Computed values

GGA-PBE predicts that Pb2SSe (P3m1) has a formation energy of -0.47 eV per atom.

GGA-PBEsol predicts that monoclinic HfSi3O8 (No. 5) has a formation energy of -2.98 eV per atom.